First-principles data

| compound | space group | system | experiment | functional | remark | result |
|---|---|---|---|---|---|---|
| beta-SiC | - | yttrium dopant on a silicon site | - | HSE06 hybrid DFT | not checked against measurements | (+1/0) CTL above the VBM 0.38 eV; (+1/0) CTL below the CBM 1.85 eV; (0/-1) CTL above the VBM 0.93 eV; (0/-1) CTL below the CBM 1.30 eV |
| ordered Hf0.5Zr0.5O2 | #4 | arsenic dopant on a hafnium site, ordered phase of the alloy | - | r2SCAN with HSE06 band edges | the host's gap may be too narrow; this method missed its lab check | (+1/-1) CTL above the VBM 2.46 eV; (+1/-1) CTL below the CBM 3.25 eV |
| α-Si3N4 | - | magnesium dopant on a silicon site, substitutional on Wyckoff letter c (multiplicity 6), nitrogen coordination number 4, mean neighbour distance 1.73 Å | - | DD-RSH-CAM | - | (0/-1) CTL above the VBM 1.46 eV; (0/-1) CTL below the CBM 5.79 eV; (-1/-2) CTL above the VBM 2.23 eV; (-1/-2) CTL below the CBM 5.02 eV |
| Si | - | substitutional tellurium | Si (Fd-3m): defect level above the valence band = 0.73 eV (for Te, double donor, Te+/Te2+ (A-center), optical threshold, approximate, photo-ESR), defect level below the conduction band = 198.8 meV (for Te, double donor, neutral centre (0/+), isolated, ground state 1s(A1)), defect level below the conduction band = 198.8 meV (for Te, donor, optical ionisation energy), defect level below the conduction band = 202 meV (for Te, donor, thermal ionisation energy) | r2SCAN with HSE06 band edges | - | (+2/+1) CTL above the VBM 0.64 eV; (+2/+1) CTL below the CBM 0.50 eV; (+1/0) CTL above the VBM 0.94 eV; (+1/0) CTL below the CBM 0.20 eV |
| HfO2 | #29 | lead dopant on a hafnium site | - | r2SCAN with HSE06 band edges | spin-orbit coupling matters here, and is left out; the host's gap may be too narrow; the carriers probably lie mostly on the host's atoms | (0/-2) CTL above the VBM 3.00 eV; (0/-2) CTL below the CBM 3.09 eV |
| wurtzite AlN | P63mc | vacancy of Al next to interstitial H, in its lowest form at each charge | - | DD-r2SCAN | the spin is unsure; not checked against measurements | (0/-1) CTL above the VBM 2.44 eV; shift per unit pressure of the (0/-1) defect level measured from the valence band edge, ET − EV -5 meV/GPa; pressure coefficient of EC − ε(0/-1) 48 meV/GPa |
| h-BN | - | interstitial ruthenium | - | G0W0 from r2SCAN + r2SCAN+rVV10 relaxation energies | a lower state may be missing; less sure for a partly filled d or f shell; an unsure finite-size correction; the host's gap may be too narrow; not converged with the cell's size; not checked against measurements | (+2/+1) CTL above the VBM 1.78 eV |
| cubic Y2O3 | #206 | interstitial oxygen adjacent to interstitial oxygen, charge-state-specific ground-state geometry | - | DD-r2SCAN | not checked against measurements | (+1/0) CTL above the VBM 1.48 eV; shift per unit pressure of the (+1/0) defect level measured from the valence band edge, ET − EV -16 meV/GPa; pressure coefficient of EC − ε(+1/0) 45 meV/GPa |
| 1T-HfS2 | - | tungsten dopant on a hafnium site | - | r2SCAN+rVV10 with HSE06 band edges | spin-orbit coupling matters here, and is left out; less sure for a partly filled d or f shell | (+2/+1) CTL above the VBM 0.56 eV; (+2/+1) CTL below the CBM 1.30 eV; (+1/0) CTL above the VBM 0.80 eV; (+1/0) CTL below the CBM 1.06 eV; (0/-1) CTL above the VBM 1.11 eV; (0/-1) CTL below the CBM 0.74 eV |
| 2H-MoSe2 | P63/mmc | Mg on Mo's site | - | HSE06 hybrid DFT | - | (0/-1) CTL above the VBM 0.26 eV; (0/-1) CTL below the CBM 1.15 eV; (-1/-2) CTL above the VBM 1.02 eV; (-1/-2) CTL below the CBM 0.39 eV |
| tungstenite (WS2) | #194 | gadolinium dopant on a tungsten site | - | r2SCAN+rVV10 with HSE06 band edges | the carriers may be the host's own; not converged with the cell's size; this method missed its lab check; 4f levels left out | (0/-1) CTL above the VBM 0.14 eV; (0/-1) CTL below the CBM 1.44 eV; (-1/-2) CTL above the VBM 0.96 eV; (-1/-2) CTL below the CBM 0.62 eV |
| S-for-P substitution in suspended monolayer black phosphorus | - | - | - | HSE06 hybrid DFT | a charge is only barely stable; such values missed their lab check | (0/-1) CTL above the VBM 1.55 eV; (0/-1) CTL below the CBM 0.05 eV; CTL (0/-1) w.r.t. vacuum -3.91 eV |
| wurtzite CdSe | P63mc | B on Se's site | - | DD-RSH-CAM | spin-orbit coupling matters here, and is left out | (+3/0) CTL above the VBM 1.26 eV; (+3/0) CTL below the CBM 0.84 eV; (0/-1) CTL above the VBM 1.55 eV; (0/-1) CTL below the CBM 0.56 eV |
| Te on Mo's site in free-standing monolayer 2H-MoTe2 | - | - | - | dielectric-dependent range-separated hybrid r2SCAN | the defect holds the carrier little better than the perfect sheet does; such values missed their lab check | (-1/-2) CTL above the VBM 1.93 eV; (-1/-2) CTL below the CBM -0.03 eV; CTL (-1/-2) w.r.t. vacuum -3.47 eV |
| bromellite (BeO) | - | interstitial copper | - | G0W0 from r2SCAN + r2SCAN relaxation energies | a lower state may be missing; less sure for a partly filled d or f shell; the carriers may be the host's own; the host's gap may be too narrow; not converged with the cell's size; not checked against measurements | (+2/+1) CTL above the VBM 2.92 eV; (+1/-1) CTL above the VBM 8.34 eV |
| ceria (CeO2) | Fm-3m | Si on Ce's site | - | HSE06 hybrid DFT | r2SCAN misplaces the host's 4f levels; the host's gap may be too narrow | (+4/+3) CTL above the VBM 0.88 eV; (+4/+3) CTL below the CBM 2.75 eV; (+3/0) CTL above the VBM 1.45 eV; (+3/0) CTL below the CBM 2.18 eV |